Simulation summary

| crystal | space group | system | method | remark | result |
|---|---|---|---|---|---|
| dissociation of gas-phase GeCl$_2$(OH)$_2$⁺ into GeCl(OH)$_2$⁺ and Cl | - | - | ωB97M-V//ωB97X-D3(BJ) | not checked against measurements | reaction energy for dissociation at 0 K 0.80 eV |
| amorphous InGaZnO4 (cooled at 3 K/ps) | - | H atom (neighbours Zn at 1.66 Å (which has 3 O), In at 2.13 Å (4 O); nearest O at 2.61 and 2.68 Å) at an O vacancy holding two H (charge 0; as two H on metals; the missing O was bonded to 3 In and 1 Zn; nearest metals Zn at 1.9 Å, In at 2.2 Å, In at 2.2 Å, In at 2.3 Å and Ga at 3.1 Å) | LAK on r²SCAN geometries | such values missed their lab check, which had only other elements; a learned potential made the glass | C_Q(²H) 0.060 MHz; asymmetry parameter η of the electric field gradient tensor 0.16 |
| the gas-phase dissociative ionization e⁻ + SiMe3(NEt2) → SiMe3⁺ + NEt2 + 2 e⁻ | - | - | PBE0-D3(BJ)//ωB97X-D3(BJ) | not checked against measurements | E$_{th}$ (thermochemical, 0 K) 10.03 eV |
| α-quartz silicon dioxide | No. 154 | pair made of an oxygen vacancy and a boron-on-silicon substitution (VO–BSi), charge 0, C1 symmetry, atom: the defect's B, with 3 O as neighbours | r²SCAN | - | largest principal self-force constant with all other atoms frozen 52.0 eV/Å²; on-site IFC (intermediate axis, other atoms fixed) 50.0 eV/Å²; self-force constant along the softest principal axis with the rest of the lattice frozen 13.4 eV/Å² |
| amorphous In-Ga oxide (In:Ga = 1:1) | - | In atom (bonded to 6 O at 2.07 to 2.65 Å), defect-free, quenched sample 1 | r²SCAN | such values missed their lab check, which had only other elements; a learned potential made the glass | quadrupole coupling constant C_Q of ¹¹⁵In 234 MHz; asymmetry parameter η of the electric field gradient tensor 0.72 |
| amorphous HfO$_2$ film surface with an areal OH density of 6.7/nm² | - | reaction C3H9OSi* + H2O → C3H10OSi + OH* at a full inhibitor layer of hexamethyldisilazane (bound by SiMe3(NHSiMe3) + H* → SiC3H9* + SiC3H11N; 2.5 per nm²), 1.19 nm² supercell | rev-vdW-DF2//r²SCAN+rVV10 | r2SCAN+rVV10 missed its lab check on layers' densities and losses; one patch of a glass that a learned potential made | energy barrier with respect to the adsorbed state 0.99 eV; energy of the transition state with respect to the separated reactants 0.14 eV; reaction energy from the separated reactants to the adsorbed products -0.17 eV; E(separated products) − E(separated reactants) 0.45 eV; byproduct desorption energy, E$_{des}$ 0.61 eV |
| [Ru(C$_2$H$_4$N$_4$)(H$_2$O)$_5$]³⁺ in aqueous solution | - | octahedral, doublet, ligand bound by 1 ring N, protonated at ring N; ligand, in any protonation state: 3-amino-1,2,4-triazole | B3LYP-D4/C-PCM with no outer waters | - | length of the O–H bond to the most positive H atom 0.974 Å; vibrational zero-point energy 547.7 kJ/mol; coordination number of ruthenium 6 |
| cubic Al$_3$Lu | No. 221 | 0.2 at.% Lu-rich | PBEsol + transition-state theory with r²SCAN vibrations | the same calculation in r2SCAN missed its lab check on diffusion in compounds; a lower path may exist | -d ln D/d(1/k$_{BT}$) at 300 °C, D being the net-transport (not tracer) diffusivity of Lu 1.81 eV; log₁₀(D / cm² s⁻¹) for net Lu transport at 100 °C (non-tracer) -28.3; log₁₀(D / cm² s⁻¹) for net Lu transport at 300 °C (non-tracer) -19.7; log₁₀(D / cm² s⁻¹) for net Lu transport at 400 °C (non-tracer) -17.4 |